DFT results

the Mo adatom on Al8Mo3(100) (C2/m, Al termination) (most stable ideal bulk termination, β = 101° cell setting) was studied in RPBE (remark: the same calculation in r2SCAN missed its lab check on pure metals' adatoms; its lowest form is Mo on Al's site plus Al adatom; a lower path may exist; uses lower magnetic states in which it wasn't relaxed), where its migration energy Em for motion across [0-10] equals 2.37 eV, its activation energy for diffusion perpendicular to [0-10] (formation + migration), stoichiometric crystal at 300 °C equals 3.38 eV, its transition-state energy above the lowest-lying metastable state on the migration path across [0-10] equals 2.25 eV and its energy of the saddle point for diffusion perpendicular to [0-10] with respect to the unreconstructed defect equals 2.13 eV. the Mn + Hg system (two neutral atoms in free space) (lowest-energy electronic solution found, vs. two non-interacting atoms) was studied in scalar-relativistic CCSD(T) (remark: not checked against measurements), where its energy relative to the separated atoms at R = 1.2 Å equals 77.87 eV, its energy relative to the separated atoms at R = 1.3 Å equals 53.19 eV, its energy relative to the separated atoms at R = 1.4 Å equals 36.79 eV, its energy relative to the separated atoms at R = 1.5 Å equals 25.43 eV, its energy relative to the separated atoms at R = 1.6 Å equals 17.45 eV and its energy relative to the separated atoms at R = 1.8 Å equals 8.255 eV. An F atom (bonded to W; one of 6 alike) of intact adsorbed WF6 on NH2- and NH-covered beta-phase Si3N4(0001) (6.0 and 6.0 per nm², respectively) (adsorbed at a surface density of 0.67 × 10¹⁴ per cm²) was studied in r²SCAN ΔSCF on r²SCAN+rVV10 geometries (remark: not checked against measurements; less sure, as electrons probably drifted into a level that the hole pulls down), where its F 1s CLS vs. W-bonded F in gas-phase WF6 equals -3.76 eV and its screening term in ΔEB(F 1s) relative to W-bound F in WF6(g) equals -1.21 eV. An In atom (bonded to 5 O; 3.95 Å from the defect) at interstitial H (charge -1; as H on metal; nearest metals In at 1.7 Å, In at 2.4 Å, In at 3.1 Å, Zn at 3.3 Å and Zn at 3.6 Å) in amorphous In-Ga-Zn oxide (In:Ga:Zn = 4:2:3) was studied in r2SCAN (remark: such values missed their lab check, which had only other elements; a learned potential made the glass; usually not the lowest form at this charge), where its ¹¹⁵In nuclear quadrupole coupling constant (C_Q) equals 178 MHz and its EFG asymmetry parameter η equals 0.81. the aqueous In(OH)F(H2O)-OIn(OH)2(H2O) + HF + H3O⁺ reaction (In–O cleavage, In2O3 cluster model) (3 more waters included explicitly, 1 mol dm⁻³ etchant with its components already associated, metal first takes up the new ligand) was studied in r²SCAN-D4/SMD//B3LYP-D4 (remark: this method missed its lab check; the metal has fewer neighbors than in many solids, so may react far more easily than its film; the metal may hold too few waters; ωB97M-V's barriers on metals are below measured ones; forms with a further bridge, which can be much lower, were left out), where its effective activation Gibbs energy at 25 °C (maximum rise above the lowest preceding minimum, reactants included) equals 44.5 kJ/mol and its log₁₀(k_TST/s⁻¹) per bond (25 °C, [preassociated etchant] = 1 M) equals 5.0. the gas-phase dissociative electron attachment e⁻ + Al(OEt)2 → Al(OEt) + OEt⁻ was studied in r²SCAN-D4//ωB97X-D3(BJ) (remark: not checked against measurements), where its thermochemical reaction threshold ΔE(0 K) equals 1.27 eV. The reaction Mo(CO)6 → Mo(CO)5* + CO at a full inhibitor layer of acetic acid (bound by AcOH + OH* → C2H3O2* + H2O; 5.4 per nm²) on amorphous Al2O3 with 7.2×10¹⁴ OH/cm² (1.11 nm² surface unit cell, gas-phase pressure of 10 Pa) was studied in transition-state theory on HSE06-D3(BJ)//r²SCAN+rVV10 (remark: not checked against measurements; a surface atom is drawn up, over an unknown barrier; an unconfirmed saddle; one patch of a glass that a learned potential made; the reference layer relaxed to a lower form; the slab has a lower form; with estimated vibrations), where its log10 of the rate constant from the adsorbed state in s⁻¹ at 250 °C equals -14.5. Within r²SCAN+rVV10, the reaction SiMe(NMe2)3 → C7H20N3Si* + H* (by C-H scission; SiMe(NMe2)3 = tris(dimethylamino)(methyl)silane) on Mo(110) (clean surface) (1.12 nm² supercell) is found to have a Bader partial charge on the reacting Mo atom in the transition-state structure of 0.18 e, a Bader partial charge on the reacting C atom in the transition-state structure of -1.02 e and a Bader partial charge on the reacting H atom in the transition-state structure of -0.10 e.